First-principles data

Q: What does transition-state theory on optB88-vdW//r2SCAN+rVV10 give for the reaction Ru(tmm)(CO)3 → Ru(tmm)(CO)2* + CO (Ru(tmm)(CO)3 = tricarbonyl(trimethylenemethane)ruthenium) on chlorinated monoclinic HfO2(-111), with 2.3 terminal Cl and 6.9 bridging Cl per nm² (1.31 nm² cell, gas at 10 Pa) (remark: not checked against measurements; includes the strain of a crowded layer)?
A: The Arrhenius activation energy of the gaseous product's desorption step, 250 °C is 0.17 eV and the log10 of the rate coefficient for desorption of the gaseous product in s⁻¹ at 250 °C is 12.3.